Simulation summary

low-density amorphous structure of InGaZnO4 at 4.75 grams per cubic centimetre, Zn atom (neighbours O at 1.83, 1.85 and 2.40 Å; nearest metal In at 2.80 Å; 2.42 Å from the defect) at an O vacancy holding one H (charge 0; as H on metal; the missing O was bonded to 2 In and 1 Zn; nearest metals In at 1.6 Å, Zn at 2.4 Å, In at 2.4 Å, Ga at 3.0 Å and In at 3.7 Å)
functional: HSE06 on r2SCAN geometries
remark: a learned potential made the glass; it may ionize in a larger cell; this form is never the stable one in HSE06
net s spin on the atom (in its PAW sphere): 0.029 electrons
net p spin on the atom (in its PAW sphere): 0.046 electrons
net d spin on the atom (in its PAW sphere): 0.020 electrons